epsilon-Ag3Sn(100) surface, 11.9 Å slab by GGA-PBEsol → near-Fermi-level density of states (DOS, window half-width ≈ 0.2 eV) 0.287 states/eV per atom
L11 CoPt(11-20) surface, 6.7 Å slab by GGA-PBEsol → near-Fermi-level density of states (DOS, window half-width ≈ 0.2 eV) 1.223 states/eV per atom, spin polarization near the Fermi level -64.24 %, maximum site-projected spin moment 1.983 μ_B
L12 Pt3Zn (Pm-3m), (111) surface, 8.9 Å film by PW91 → near-Fermi-level density of states (DOS, window half-width ≈ 0.2 eV) 0.954 states/eV per atom
Ni2AlBi(100) surface (Pmn2_1), 5.9 Å slab by LDA → near-Fermi-level density of states (DOS, window half-width ≈ 0.2 eV) 0.623 states/eV per atom
Li2ZnGe(110) surface (F-43m), 4.3 Å slab by GGA-PBE (remark: doubtful) → near-Fermi-level density of states (DOS, window half-width ≈ 0.2 eV) 0.125 states/eV per atom
ordered W0.5Mo0.5Te2 (Pm), atomically thin sheet, 2-layer by vdW-DF-cx → near-Fermi-level density of states (DOS, window half-width ≈ 0.2 eV) 0.238 states/eV per atom
NiCu6 (C2/m) by r²SCAN → near-Fermi-level density of states (DOS, window half-width ≈ 0.2 eV) 0.409 states/eV per atom
CoPtNi (Imm2) by GGA-PBE → near-Fermi-level density of states (DOS, window half-width ≈ 0.2 eV) 0.987 states/eV per atom, mean carrier speed at the Fermi energy 3.118 10⁵ m/s, spin polarization near the Fermi level -63.32 %, maximum site-projected spin moment 1.867 μ_B
LaSb2(110) surface (Cmce), 8.9 Å slab by GGA-PBEsol → near-Fermi-level density of states (DOS, window half-width ≈ 0.2 eV) 0.708 states/eV per atom
Mn2Sb (P4/nmm), (100) surface, 5.8 Å film by LDA (remark: not the ground state) → near-Fermi-level density of states (DOS, window half-width ≈ 0.2 eV) 1.131 states/eV per atom, spin polarization near the Fermi level -21.02 %, maximum site-projected spin moment 3.935 μ_B
TiMoSi4 (F222) by LDA → near-Fermi-level density of states (DOS, window half-width ≈ 0.2 eV) 0.359 states/eV per atom
ScHf3(10-10) surface (P6_3/mmc), 11.1 Å slab by GGA-PBEsol → near-Fermi-level density of states (DOS, window half-width ≈ 0.2 eV) 1.167 states/eV per atom